LAK on r2SCAN geometries run on amorphous InGaZnO4 of low density (5.24 g/cm³), In atom (neighbours O at 2.01, 2.06, 2.13 and 2.13 Å; nearest metal In at 3.17 Å; 2.3 Å from the defect) at an O vacancy (charge +1; the missing O was bonded to 2 In and 1 Zn; nearest metals Zn at 1.9 Å, In at 2.3 Å, In at 2.5 Å, Ga at 3.1 Å and Ga at 3.8 Å) (remark: not checked against measurements; a learned potential made the glass; the isotropic part lacks core polarization; this form is never the stable one in HSE06) finished: ¹¹⁵In Fermi contact hyperfine coupling = 269 MHz, ¹¹⁵In hyperfine coupling tensor principal component (smallest in magnitude) = 260 MHz, intermediate-magnitude principal value of the ¹¹⁵In hyperfine tensor = 260 MHz, ¹¹⁵In HFCC (largest-magnitude principal component) = 286 MHz